DFT results

[DFT (PBEsol)] Fe2Pt (P-3m1, No. 164): theoretical band gap = 0.00 eV